Calculated properties

According to ωB97M-V//ωB97X-D3(BJ), the gas-phase dissociation Hmmp → CH3OCH2C(CH3)OH + CH3 (parent molecule: 1-methoxy-2-methyl-2-propanol) (remark: not checked against measurements) has a bond dissociation energy at 0 K of 3.62 eV.

According to r2SCAN-D4//ωB97X-D3(BJ), the gas-phase dissociation SeO(OH)2 → Se(OH)2 + O (remark: not checked against measurements) has a bond dissociation energy at 0 K of 4.29 eV.

According to r2SCAN-D4//ωB97X-D3(BJ), the gas-phase dissociation InCpCl2 → InCl2 + Cp (remark: not checked against measurements) has a bond dissociation energy at 0 K of 2.05 eV.

At the r2SCAN-D4//ωB97X-D3(BJ) level, S atom loss from gaseous CrS3 to form CrS2 (remark: not checked against measurements) shows a bond dissociation energy at 0 K of 3.50 eV.

At the r2SCAN-D4//ωB97X-D3(BJ) level, Cl atom loss from gaseous AlCl3(OH2) to form AlCl2(OH2) (remark: not checked against measurements) shows a bond dissociation energy at 0 K of 5.14 eV.

At the CCSD(T)//ωB97X-D3(BJ) level, the unimolecular gas-phase decomposition of GaH(AsH3) to GaH + AsH3 (remark: not checked against measurements) shows a bond dissociation energy at 0 K of 0.14 eV.

According to ωB97M-V//ωB97X-D3(BJ), the gas-phase dissociation BaCl2 → BaCl + Cl (remark: not checked against measurements) has a bond dissociation energy at 0 K of 5.09 eV.

According to r2SCAN-D4//ωB97X-D3(BJ), the gas-phase dissociation IrCp(CO)(CNMe) → IrCp(CNMe) + CO (CNMe: methyl isocyanide) (remark: not checked against measurements; a ground state's spin is unsure) has a bond dissociation energy at 0 K of 3.17 eV.

At the B2GP-PLYP-D3(BJ)//ωB97X-D3(BJ) level, F atom loss from gaseous MoF4Cl to form MoF3Cl (remark: not checked against measurements) shows a bond dissociation energy at 0 K of 3.89 eV.

At the B2GP-PLYP-D3(BJ)//ωB97X-D3(BJ) level, the gas-phase dissociation SiMe(CF3) → Si(CF3) + CH3 (remark: not checked against measurements) shows a bond dissociation energy at 0 K of 3.19 eV.

At the r2SCAN-D4//ωB97X-D3(BJ) level, the gas-phase dissociation Si(SiMe3)Cl3 → Si(SiMe3)Cl2 + Cl (remark: not checked against measurements) shows a bond dissociation energy at 0 K of 4.51 eV.

According to r2SCAN-D4//ωB97X-D3(BJ), the gas-phase dissociation Si(OH)(OEt) → Si(OH) + OEt (remark: not checked against measurements; a structure keeps a stray imaginary mode) has a bond dissociation energy at 0 K of 4.54 eV.

According to B2GP-PLYP-D3(BJ)//ωB97X-D3(BJ), the gas-phase dissociation InH3(NHMe2) → InH2(NHMe2) + H (remark: not checked against measurements) has a bond dissociation energy at 0 K of 3.11 eV.

According to CCSD(T)//ωB97X-D3(BJ), H atom loss from gaseous FeH(CO)2 to form Fe(CO)2 (remark: not checked against measurements; a ground state's spin is unsure; spin-contaminated) has a bond dissociation energy at 0 K of 2.22 eV.

According to B2GP-PLYP-D3(BJ)//ωB97X-D3(BJ), the gas-phase dissociation Cr(OH)2 → Cr(OH) + OH (remark: not checked against measurements) has a bond dissociation energy at 0 K of 4.18 eV.

According to CCSD(T)//ωB97X-D3(BJ), the gas-phase dissociation AlHPh → AlH + Ph (remark: not checked against measurements) has a bond dissociation energy at 0 K of 2.41 eV.

According to B2GP-PLYP-D3(BJ)//ωB97X-D3(BJ), F atom loss from gaseous WF2Cl4 to form WFCl4 (remark: not checked against measurements) has a bond dissociation energy at 0 K of 4.01 eV.

According to r2SCAN-D4//ωB97X-D3(BJ), the gas-phase dissociation NiCpF → NiCp + F (remark: not checked against measurements) has a bond dissociation energy at 0 K of 5.53 eV.

At the PBE0-D3(BJ)//ωB97X-D3(BJ) level, the gas-phase dissociation Zr(NMe2)(OH) → Zr(OH) + NMe2 (remark: not checked against measurements; a ground state's spin is unsure) shows a bond dissociation energy at 0 K of 3.81 eV.

At the B2GP-PLYP-D3(BJ)//ωB97X-D3(BJ) level, the gas-phase dissociation GeCl2(thf) → GeCl2 + THF (thf: tetrahydrofuran) (remark: not checked against measurements) shows a bond dissociation energy at 0 K of 0.87 eV.

At the ωB97M-V//ωB97X-D3(BJ) level, the gas-phase dissociation Hdmpd → CH3C(CH)CH3 + CH3CCH2 (parent molecule: 2,4-dimethyl-1,3-pentadiene) (remark: not checked against measurements) shows a bond dissociation energy at 0 K of 4.72 eV.

At the B2GP-PLYP-D3(BJ)//ωB97X-D3(BJ) level, the gas-phase dissociation BEt → B + C2H5 (remark: not checked against measurements) shows a bond dissociation energy at 0 K of 3.64 eV.

At the ωB97M-V//ωB97X-D3(BJ) level, the gas-phase dissociation SiMe(vinyl) → SiMe + C2H3 (remark: not checked against measurements) shows a bond dissociation energy at 0 K of 3.70 eV.

According to B2GP-PLYP-D3(BJ)//ωB97X-D3(BJ), the gas-phase dissociation TaF4Cl → TaF3Cl + F (remark: not checked against measurements) has a bond dissociation energy at 0 K of 5.92 eV.

According to r2SCAN-D4//ωB97X-D3(BJ), the unimolecular gas-phase decomposition of SiF2(NH2) to SiF2 + NH2 (remark: not checked against measurements) has a bond dissociation energy at 0 K of 2.74 eV.

According to B2GP-PLYP-D3(BJ)//ωB97X-D3(BJ), the unimolecular gas-phase decomposition of Pd(OAc)2 to Pd(OAc) + OAc (remark: not checked against measurements) has a bond dissociation energy at 0 K of 3.43 eV.

At the ωB97M-V//ωB97X-D3(BJ) level, the gas-phase dissociation Co(iPr-amd) → Co + iPr-amd (iPr-amd: N,N'-diisopropylacetamidinato) (remark: not checked against measurements) shows a bond dissociation energy at 0 K of 3.27 eV.

At the CCSD(T)//ωB97X-D3(BJ) level, the gas-phase dissociation SnMe2I2 → SnMeI2 + CH3 (remark: not checked against measurements) shows a bond dissociation energy at 0 K of 2.81 eV.

According to PBE0-D3(BJ)//ωB97X-D3(BJ), the gas-phase dissociation LaCl3(NCMe) → LaCl3 + MeCN (NCMe: acetonitrile) (remark: not checked against measurements) has a bond dissociation energy at 0 K of 1.14 eV.

At the r2SCAN-D4//ωB97X-D3(BJ) level, the unimolecular gas-phase decomposition of RuF2(NH2) to RuF2 + NH2 (remark: not checked against measurements; a ground state's spin is unsure) shows a bond dissociation energy at 0 K of 2.16 eV.

At the B2GP-PLYP-D3(BJ)//ωB97X-D3(BJ) level, the gas-phase dissociation (CF3)2CO → CF3C(O)CF2 + F (parent molecule: hexafluoroacetone) (remark: not checked against measurements) shows a bond dissociation energy at 0 K of 4.72 eV.

According to ωB97M-V//ωB97X-D3(BJ), the gas-phase dissociation HfH(NMe2) → HfH + NMe2 (remark: not checked against measurements; the spin-orbit correction may lower a closed shell slightly too much) has a bond dissociation energy at 0 K of 4.01 eV.